First-principles data

[r²SCAN with spin-orbit coupling in second variation] Mn3Ir5 (#65): orbital magnetic moment of the most magnetic atom (r2SCAN) = 0.079 μB
[the RPA on the volume (on r²SCAN's orbitals)] Mg4Si2O7(OH)2·H2O (Cm): V_0 (RPA) = 11.59 Å^3/atom
[DFT (r2SCAN)] Ba2GaGe2 (#63): magnetization M = 0.00 Bohr magnetons per atom
[DFT (r2SCAN)] CsAl2I7 (#62): compression modulus = 5 GPa
[DFT (r2SCAN)] zirconia (#61): density = 5.11 g/cm^3, cohesive energy per atom = 7.47 eV/atom; vs measured: ZrO2 (baddeleyite, P21/c): density = 5.89 g/cm³; ZrO2 (monoclinic, P21/c): cohesive energy = 7.562 eV per atom (0 K)
[DFT (r2SCAN)] Ra3SrSi2O8 (#15): density = 6.67 g/cm^3, cohesive energy per atom = 5.91 eV/atom
[a study of an altermagnet's splitting in HSE06 (with r²SCAN's k-mesh correction)] MnGeO4 (I41md) (remark: from a coarse k-mesh): average altermagnetic splitting ⟨ΔE⟩ from HSE06 = 0.051 eV
[DFT (r2SCAN)] Ti3RuGa2Ge3 (#4) (remark: the magnetic order is undecided): magnetization M = 0.04 Bohr magnetons per atom
[PBEsol+DMFT at 600 K with a fixed double counting, paramagnetic] Ti2Co3CuGa2 (P42/mcm), double counting: fixed, bands: pbesol, kelvin: 600: PM-state E_gap (DMFT) = 0.0 eV, DMFT quasiparticle mass enhancement m*/m_b = 1.74, Sommerfeld coefficient γ per formula unit from DMFT = 36.6 mJ/(mol K²), maximum single-axis long-lived local moment of the paramagnetic phase from DMFT = 0.52 μB, largest equal-time local moment ⟨m_z²⟩^(1/2) from dynamical mean-field theory (DMFT) = 1.60 μB
[DFT (r2SCAN)] VBe3 (#221): density = 3.43 g/cm^3, signed distance to the hull of all other phases (positive above) = 96 meV atom⁻¹, cohesive energy per atom = 4.14 eV/atom, DOS at the Fermi level = 0.33 per eV per atom
[DFT (r2SCAN)] LiAg2VO4 (#13): calculated smallest direct gap = 1.55 eV
[r²SCAN+rVV10] SnSiF (#2): formation energy from the elements = -1.33 eV/atom
[DFT (r2SCAN)] Sr2Mg3O5 (#63): formation energy from the elements = -2.90 eV/atom
[DFT (r2SCAN)] CaBi2TeSe3 (#62): density = 6.44 g/cm^3, signed distance to the hull of all other phases (positive above) = 96 meV atom⁻¹, cohesive energy per atom = 3.20 eV/atom
[DFT (r2SCAN)] Mn2Pd (Cmmm): ΔE = E(FM) − E(lowest order, noncollinear included) = 159 meV per magnetic atom
[LDA, by a search for non-collinear orders] FeRu4Si (#187): net magnetic moment (non-collinear calculation) = 0.00 μB per formula unit
[hybrid DFT (HSE06)] BiPuO4 (R-3m): mean atomic volume = 13.2 Å^3/atom
[r²SCAN+rVV10] SrMo6Se5S (#6): mean atomic volume = 22.0 Å^3/atom
[DFT (r2SCAN)] Ge3ReO8 (#31), (010) facet (remark: perhaps lowered by a distortion): surface energy σ = 1.04 J/m²
[PBEsol+DMFT at 600 K with a fixed double counting, paramagnetic] Ti2Cr3Ge4 (Pnma), double counting: fixed, bands: pbesol, kelvin: 600: PM-state E_gap (DMFT) = 0.0 eV, DMFT quasiparticle mass enhancement m*/m_b = 2.48, Sommerfeld coefficient γ per formula unit from DMFT = 64.6 mJ/(mol K²), maximum single-axis long-lived local moment of the paramagnetic phase from DMFT = 1.58 μB, largest equal-time local moment ⟨m_z²⟩^(1/2) from dynamical mean-field theory (DMFT) = 2.57 μB
[HSE06+D3] C2H4As4O4 (P21/m): calculated VBM–CBM gap = 3.68 eV
[DFT (r2SCAN)] famatinite (Cu3SbS4): density = 4.72 g/cm^3, signed distance to the hull of all other phases (positive above) = 15 meV atom⁻¹, cohesive energy per atom = 3.57 eV/atom; vs measured: density = 4.687 g/cm³ (famatinite, 298 K, mineral, pycnometric)
[DFT (r2SCAN)] germanium nitride (#14): formation energy from the elements = 0.06 eV/atom; vs measured: Ge3N4 (phase not stated): formation enthalpy = -15.1 kcal/mol, or -0.0935 eV/atom (298 K)
[hybrid DFT (HSE06)] Fe2MoO6 (Pbcn): calculated VBM–CBM gap = 2.88 eV
[DFT (r2SCAN)] Tl3HgNi4O14 (#166): mean atomic volume = 10.6 Å^3/atom
[r²SCAN+U] Li8Mn3Hf4O15 (#8): modulus of elasticity in shear = 42 GPa, Young modulus = 111 GPa
[DFT (r2SCAN)] diiron silicide (#164): maximum on-site magnetic moment = 2.83 μB, magnetic polarization J = 0.00 T, unsigned degree of spin polarisation at E_F = 0.00 %, energy gain of the FM state over the most stable alternative spin configuration = -27.2 meV per magnetic atom
[LAK] zinc-blende aluminum phosphide (#216): formation energy from the elements = -0.77 eV/atom; vs measured: formation enthalpy = -39.8 kcal/mol (298 K)
[DFT (r2SCAN)] AlHfVO6 (#14): density = 6.65 g/cm^3, signed distance to the hull of all other phases (positive above) = 29 meV atom⁻¹, cohesive energy per atom = 6.66 eV/atom
[DFT (r2SCAN)] TbZrVO6 (P2/c): density = 6.11 g/cm^3, signed distance to the hull of all other phases (positive above) = 40 meV atom⁻¹
[DFT (r2SCAN)] chromium monogermanide (#198), (210) facet: work function φ = 4.54 eV
[hybrid DFT (HSE06)] BeB2O4 (#148): calculated smallest direct gap = 9.61 eV